{"formula": "isolated slab with 5 metal-atom layers built from bulk Fm-3m ZrO2 in the (111) orientation", "case": "with 1 HF taken up on each face per 45 Å² cell", "xc": "r2SCAN+rVV10", "remark": "not checked against measurements", "E_rel of the parent crystal (reference: bulk monoclinic P21/c) [meV per cation]": 138.1}